First-principles data

## tetragonal Fe4Pt3Ni (1 1 0) surface in P4/mmm, 5.6 Å film
LDA results
total magnetic moment per atom: 1.7 μ_B/atom

## orthorhombic Mn6Ga5Al (0 1 0) surface in Cmmm, 11.4 Å film
r2SCAN results
total magnetic moment per atom: 1.6 μ_B/atom

## PtFeO2, (11-20)-cut slab, about 8 Å thick (on the ordered crystal's own axes), with Co for the outermost Fe
r2SCAN results
remark: doubtful: the cells may be in different spin or electronic states, so their differences needn't come from the stated change
total magnetic moment per atom: 0.8 μ_B/atom

## orthorhombic VFeMnGeN in Fmmm
r2SCAN results
total magnetic moment per atom: 1.0 μ_B/atom

## Fe5Ni, (010)-cut slab, about 15 Å thick ({110} on the underlying cubic axes), with Ru for the outermost Fe
PBEsol results
remark: doubtful
total magnetic moment per atom: 0.3 μ_B/atom

## orthorhombic ScVO3 in Pnma
WC results
total magnetic moment per atom: 0.4 μ_B/atom

## orthorhombic ZrMoO4 in Cmmm
PBEsol+SOC results
total magnetic moment per atom: 0.3 μ_B/atom

## Ba2EuReO6 in Fm-3m
PBEsol+SOC results
remark: not the ground state
total magnetic moment per atom: 0.7 μ_B/atom

## cubic Cs2TlMnCl6 (1 1 0) surface in Fm-3m, 14.9 Å film
r2SCAN results
total magnetic moment per atom: 0.4 μ_B/atom

## CoPt5Ni4 in P4/mmm, (110) surface, 5.7 Å film
r2SCAN results
total magnetic moment per atom: 0.8 μ_B/atom

## orthorhombic Sc2Mn2Fe3CoC2 in Fmmm
PBEsol results
total magnetic moment per atom: 0.4 μ_B/atom

## tetragonal CaCoNiGe2 (1 0 0) surface in I-4m2, 5.9 Å film
optB88-vdW results
total magnetic moment per atom: 0.1 μ_B/atom

## CoFe in Pm-3m, (110) surface, 5.9 Å film
HSE12s results
total magnetic moment per atom: 2.5 μ_B/atom

## L10 NiMn in P4/mmm
HSE06 results
total magnetic moment per atom: 2.5 μ_B/atom

## Fe3As in Pm-3m, (111) surface, 4.1 Å film
HSE06 results
total magnetic moment per atom: 2.3 μ_B/atom

## monoclinic Ru2IrRhCo5Pt in Cm
r2SCAN results
total magnetic moment per atom: 1.2 μ_B/atom

## trigonal MoCoNi (11-20) surface in P3m1, 3.9 Å film
TM results
total magnetic moment per atom: 0.5 μ_B/atom

## SrNiF4, (010)-cut slab, about 7 Å thick (on the ordered crystal's own axes), with H for the outermost F
HSE06 results
total magnetic moment per atom: 0.3 μ_B/atom

## rhombohedral ZnMoF6 (11-20) surface in R-3, 13.0 Å film
HSE12s results
total magnetic moment per atom: 0.2 μ_B/atom

## hexagonal GdPdIn (10-10) surface in P-62m, 6.6 Å film
PBEsol results
total magnetic moment per atom: 2.4 μ_B/atom

## cubic TiMnFePt (1 1 0) surface in F-43m, 6.4 Å film
PBEsol results
remark: doubtful
total magnetic moment per atom: 1.1 μ_B/atom

## trigonal Fe6Co5Ni in P-3m1
HSE06 results
total magnetic moment per atom: 2.5 μ_B/atom

## rhombohedral La2ZnVO6 (11-20) surface in R-3, 11.1 Å film
r2SCAN+D3(BJ) results
total magnetic moment per atom: 0.1 μ_B/atom

## La3Pd, (100)-cut slab, about 7 Å thick, with Sm for the outermost La
PBEsol results
total magnetic moment per atom: 0.8 μ_B/atom

## tetragonal GdRuSi (1 0 0) surface in P4/nmm, 10.4 Å film
PBEsol results
total magnetic moment per atom: 2.4 μ_B/atom

## Ir4Co5, (110)-cut slab, about 11 Å thick ({100} on the underlying cubic axes), with Ru for the outermost Co
r2SCAN results
total magnetic moment per atom: 0.7 μ_B/atom

## orthorhombic FeRu4CoAl6 in Amm2
r2SCAN results
remark: not the ground state
total magnetic moment per atom: 0.2 μ_B/atom

## Mn2Ta2O7 in C2/m, (110) surface, 10.5 Å film
r2SCAN results
remark: not the ground state
total magnetic moment per atom: 0.9 μ_B/atom

## monoclinic NaTmS2O8 (0 1 0) surface in P21/m, 3.4 Å film
PBEsol results
total magnetic moment per atom: 0.2 μ_B/atom

## SnV2S6 in C2/m
rev-vdW-DF2 results
total magnetic moment per atom: 0.1 μ_B/atom

## CsTiTeSe in Cc
r2SCAN results
total magnetic moment per atom: 0.2 μ_B/atom

## Mg2TiAu3 in P4/mmm
OFR2 results
total magnetic moment per atom: 0.2 μ_B/atom